Simulation summary

[PBEsol+SOC] 211 MAX phase AlTa2C, (10-10) plane strained biaxially by +1.2%: density of states within about 0.2 eV of the Fermi energy = 0.372 states/eV per atom
[SevenNet-l3i5 (machine-learned potential)] Hf2NbAlC4 (space group Pmmm): bulk modulus = 230 GPa
[ωB97X] ZnHgBeS3 (space group Imm2), (100) plane strained biaxially by +1.5%: calculated bandgap = 7.00 eV
[PET-OMAD-S (machine-learned potential)] AuBa2P (space group R3m): lowest optical phonon frequency at Γ (imaginary shown as negative) = 52.64 cm^-1